First-principles data

According to ωB97M-V//ωB97X-D3(BJ), gaseous IrO2H2 (name: dihydridodioxoiridium) has an O 2p character of the orbital vacated on vertical ionization of 57 %, an Ir 5d character of the orbital vacated on vertical ionization of 43 % and an RMS radius of the orbital vacated by vertical ionization of 1.5 angstrom.
According to ωB97M-V//ωB97X-D3(BJ), gaseous SiOBr2 (name: dibromooxosilicon) has an O 2p character of the orbital vacated on vertical ionization of 78 %, a Br 4p character of the orbital vacated on vertical ionization of 18 % and an RMS radius of the orbital vacated by vertical ionization of 1.6 angstrom.
At the ωB97M-V//ωB97X-D3(BJ) level, gaseous ScOF (name: fluorooxoscandium) shows an O 2p character of the orbital vacated on vertical ionization of 81 %, a Sc 3d character of the orbital vacated on vertical ionization of 7 %, a F 2p character of the orbital vacated on vertical ionization of 5 %, a hole-orbital weight outside the occupied free-atom shells (vertical ionization) of 5 % and an RMS radius of the orbital vacated by vertical ionization of 1.2 angstrom.
At the ωB97M-V//ωB97X-D3(BJ) level, gaseous InH(OMe)2 (name: hydridodimethoxoindium) shows an O 2p character of the orbital vacated on vertical ionization of 78 %, a H 1s character of the orbital vacated on vertical ionization of 13 %, a C 2p character of the orbital vacated on vertical ionization of 5 % and an RMS radius of the orbital vacated by vertical ionization of 1.8 angstrom.
According to ωB97M-V//ωB97X-D3(BJ), gaseous AlCl2(OEt) (name: dichloro(ethoxo)aluminium) has an O 2p character of the orbital vacated on vertical ionization of 64 %, a C 2p character of the orbital vacated on vertical ionization of 19 %, a H 1s character of the orbital vacated on vertical ionization of 7 %, a Cl 3p character of the orbital vacated on vertical ionization of 5 % and an RMS radius of the orbital vacated by vertical ionization of 1.6 angstrom.
At the ωB97M-V//ωB97X-D3(BJ) level, gaseous GeCl3(OEt) (name: trichloro(ethoxy)germane) shows an O 2p character of the orbital vacated on vertical ionization of 66 %, a H 1s character of the orbital vacated on vertical ionization of 17 %, a C 2p character of the orbital vacated on vertical ionization of 9 %, a Cl 3p character of the orbital vacated on vertical ionization of 6 % and an RMS radius of the orbital vacated by vertical ionization of 1.5 angstrom.
According to ωB97M-V//ωB97X-D3(BJ), gaseous AsO2Br (name: bromodioxoarsenic) has an O 2p character of the orbital vacated on vertical ionization of 84 %, a Br 4p character of the orbital vacated on vertical ionization of 14 % and an RMS radius of the orbital vacated by vertical ionization of 1.6 angstrom.
According to ωB97M-V//ωB97X-D3(BJ), gaseous Pd(OH) (name: hydroxopalladium) has an O 2p character of the orbital vacated on vertical ionization of 69 %, a Pd 4d character of the orbital vacated on vertical ionization of 29 % and an RMS radius of the orbital vacated by vertical ionization of 1.4 angstrom.
At the ωB97M-V//ωB97X-D3(BJ) level, gaseous ZrF2(OH)2 (name: difluorodihydroxozirconium) shows an O 2p character of the orbital vacated on vertical ionization of 95 % and an RMS radius of the orbital vacated by vertical ionization of 1.8 angstrom.
At the ωB97M-V//ωB97X-D3(BJ) level, gaseous SiF3(OH) (name: trifluoro(hydroxy)silane) shows an O 2p character of the orbital vacated on vertical ionization of 81 %, a F 2p character of the orbital vacated on vertical ionization of 17 % and an RMS radius of the orbital vacated by vertical ionization of 1.3 angstrom.
At the ωB97M-V//ωB97X-D3(BJ) level, gaseous H3PO4 (name: phosphoric acid) shows an O 2p character of the orbital vacated on vertical ionization of 95 % and an RMS radius of the orbital vacated by vertical ionization of 1.4 angstrom.
According to ωB97M-V//ωB97X-D3(BJ), gaseous Ge(OH)(OtBu) (name: (tert-butoxo)(hydroxo)germanium) has an O 2p character of the orbital vacated on vertical ionization of 42 %, a Ge 4s character of the orbital vacated on vertical ionization of 21 %, a Ge 4p character of the orbital vacated on vertical ionization of 17 %, a C 2p character of the orbital vacated on vertical ionization of 12 % and an RMS radius of the orbital vacated by vertical ionization of 2.0 angstrom.